trigonal UZr2C3 [P-3m1] by r²SCAN → volume per atom 13.9 A^3/atom